Calculated properties

bare TiN(100), reaction [C6H6N]* + GaMe3 → Me* + [C6H6N]GaMe2 (GaMe3 = trimethylgallium) at a full inhibitor layer of aniline (bound by aniline → C6H6N* + ½ H2; 4.5 per nm²), less one molecule per cell,, 1.78 nm² cell, gas at 10 Pa
functional: transition-state theory on optB88-vdW//r2SCAN+rVV10
remark: not checked against measurements; with estimated vibrations
Arrhenius activation energy of the reaction from the adsorbed state (250 °C): 0.94 eV
log10 of the rate constant of the reaction from the adsorbed state in s⁻¹ (250 °C): 1.6
log10 of the reverse rate constant in s⁻¹ (250 °C): 12.2
Arrhenius activation energy of desorption of the gaseous product (250 °C): 1.42 eV
log10 of the rate constant of desorption of the gaseous product in s⁻¹ (250 °C): 6.1
log10 of the reaction probability per collision (250 °C): -13.0